GGA-PBEsol predicts that the (100) facet of triclinic Au-Cu-Ga compound Au6Cu3Ga2 (P-1, no. 2) (slab thickness = 13.7 Å) (remark: doubtful: the cells may differ in a second way, such as a distortion that only some of them made, so their differences needn't come from the stated change) has a density of states within about 0.2 eV of the Fermi energy of 0.352 states/eV per atom.

r²SCAN gives the (100) surface of AuAg5Zn6 (C2/m) (13.5 Å film) a density of states within about 0.2 eV of the Fermi energy of 0.286 states/eV per atom.